Benchmark for BaAl2Si2O8 (C2/c)

### Lattice thermal conductivity at 300 K
| source | value | notes |
|---|---|---|
| expt. | 3.25 W/(m K) | thermal conductivity, celsian, 298 K |
| expt. | 1.42 W/(m K) | thermal conductivity, celsian, bulk average, natural mineral, from water-saturated powder, needle probe |
| r²SCAN | 2 W/(m K) | calculated |

### Poisson's ratio
| source | value | notes |
|---|---|---|
| expt. | 0.32 | celsian, 298 K |
| r²SCAN | 0.31 | calculated |

### Young's modulus
| source | value | notes |
|---|---|---|
| expt. | 100 GPa | celsian, ceramic, 298 K, flexural modulus, flexure |
| r²SCAN | 101 GPa | calculated |
| GGA-PBEsol | 92 GPa | calculated |

### Density
| source | value | notes |
|---|---|---|
| expt. | 3.4 g/cm³ | celsian, monoclinic |
| expt. | 3.34 g/cm³ | celsian |
| expt. | 3.37 g/cm³ | celsian, given as specific gravity |
| expt. | 3.38 g/cm³ | celsian, single crystal |
| GGA-PBEsol | 3.38 g/cm³ | calculated |
| HSE | 3.36 g/cm³ | calculated |
| r²SCAN | 3.37 g/cm³ | calculated |

### Static dielectric constant
| source | value | notes |
|---|---|---|
| expt. | 6.5 | celsian, ceramic |
| r²SCAN | 7.25 | calculated |
| HSE | 7.4 | calculated |